DFT results

[HSE06] F_O in low-density a-InGaZnO4 (5.24 g/cm³), O site, originally CN = 3 with r(O–Ga) = 1.84, 1.84 Å and r(O–Zn) = 2.04 Å (remark: a learned potential made the glass; not checked against measurements; one site in one model; the ion has left its site, so it's more like an interstitial near a neutral vacancy): (+/−) CTL below the CBM = -0.46 eV